Calculated properties

According to PBEsol on HSE06 geometries, N on O's site next to Na on Mg's site in MgO (Fm-3m) (charge +1, spin 1/2, about Cs symmetry, nucleus: Mg with 5 O at 1.92 to 2.17 Å and 1 N at 1.96 Å, 1.96 Å from the atom with the most spin) (remark: this charge is never the stable one; the isotropic part lacks core polarization) has a ²⁵Mg isotropic hyperfine coupling constant of 2.37 MHz and a ²⁵Mg axial hyperfine parameter b (A∥ = a + 2b) of -0.27 MHz.
According to harmonic transition-state theory on RPBE//rev-vdW-DF2, dissociation of adsorbed SiBr3CH3 into SiBr2CH3* and Br* on Si-terminated Mo5Si3(110) (remark: DFT didn't follow the whole path) has a base-10 logarithm of the per-site reverse rate constant in s⁻¹ at 300 °C and unit coverages of -2.4 and a log10 of the probability of reaction per surface impingement from the gas at 300 °C of -14.5.